Simulation summary

trigonal MgScIr2Ga2 (space group #164), (11-20) surface, 4.3 Å film
functional: r²SCAN
surface energy γ: 1.62 J/m2

monoclinic Fe3Pt4Ni2 (space group #12), (100) surface, 11.8 Å film
functional: MACE-MPA-0 (machine-learned potential)
surface energy γ: 2.13 J/m2

orthorhombic CaBi2O4 (space group #43), (010) surface, 14.9 Å film
functional: HSE06
remark: doubtful: it includes the strain energy of another functional's geometry
surface energy γ: 0.40 J/m2

Pt4Ag (space group R-3m), (0001) surface, 11.6 Å film
functional: r²SCAN
surface energy γ: 1.75 J/m2

GdCoSi3 (space group I4mm), (100) surface, 4.0 Å film
functional: PBEsol
surface energy γ: 1.64 J/m2

trigonal Mn2Rh3Sb (space group #164), (10-10) surface, 11.3 Å film
functional: r²SCAN
remark: doubtful: it includes the strain energy of another functional's geometry
surface energy γ: 1.76 J/m2

tetragonal Ni2Cu (space group #141), (001) surface, 15.7 Å film
functional: PBEsol
surface energy γ: 2.25 J/m2

orthorhombic KCNS, (010) surface, 13.1 Å film
functional: vdW-DF-C09
remark: doubtful: it includes the strain energy of another functional's geometry
surface energy γ: 0.37 J/m2

La3ZnN (space group R-3c), (11-20) surface, 14.1 Å film
functional: SevenNet-l3i5 (machine-learned potential)
surface energy γ: 0.35 J/m2

tetragonal HfTiSi (space group #129), (100) surface, 11.2 Å film
functional: AM05
remark: doubtful: it includes the strain energy of another functional's geometry
surface energy γ: 2.57 J/m2

tetragonal ordered Zr0.8Ti0.2Zn (space group #123), (101) surface, 12.7 Å film
functional: r²SCAN
surface energy γ: 2.05 J/m2

Mg6RhBi2 (space group P-62m), (10-10) surface, 21.1 Å film
functional: r²SCAN+SOC
remark: doubtful: it includes the strain energy of another functional's geometry
surface energy γ: 0.44 J/m2

Cu3Al (space group P63/mmc), (0001) surface, 8.4 Å film
functional: PET-OMat-S (machine-learned potential)
surface energy γ: 1.36 J/m2

tetragonal Ag4Al3 (space group #139), (001) surface, 13.9 Å film
functional: LDA (VWN)
remark: doubtful: it includes the strain energy of another functional's geometry
surface energy γ: 1.40 J/m2

SrCuP (space group P-6m2), (11-20) surface, 14.1 Å film
functional: PET-OMat-S (machine-learned potential)
surface energy γ: 0.87 J/m2

tetragonal MgZn2Te3 (space group #119), (100) surface, 8.7 Å film
functional: MS0
remark: doubtful: it includes the strain energy of another functional's geometry
surface energy γ: 0.32 J/m2